DD-RSH-CAM run on ordered Mg0.125Zn0.875Se (F-43m), Ni_Mg defect, chemically ordered alloy finished: minimum Ni–Se interatomic distance in charge state 0 = 2.46 Å, distance of the Ni atom from the lattice site, charge 0 = 0.08 Å